Simulation summary

Crystal; Case; Theory; Remark; ΔI_IR gained per cell (equal-height single line) [km/mol]
a-SiO2 surface at a coverage of 4.1 OH/nm²; gain peak (mostly the O-H stretch of OH bonded to Si) in the infrared difference spectrum (after less before, reacting groups only, field normal to the surface, 20 cm-1 line width) of the step O-H* + O-MoCl4* → (O)2MoCl3* + HCl (earlier: MoCl5 binds at O-H and loses Cl as HCl), 1.5 nm² supercell; r²SCAN+rVV10; "not checked against measurements; one small patch, and a learned potential made the glass; the product may have lower forms"; 19
otherwise H-passivated Si(001)-(2×1) surface; gain peak (mostly the Si-H stretch of SiH bonded to Ge and two Si) in the infrared difference spectrum (after less before, reacting groups only, field normal to the surface, 20 cm-1 line width) of the step Si2H6(g) → Si2H5* + H* (at the two atoms of one dimer (bare Si and bare Ge)), 2.4 nm² supercell; r²SCAN+rVV10; "not checked against measurements; this method's intensities are noisy on Si and Ge, and weak ones by twofold or more; the product may have lower forms"; 13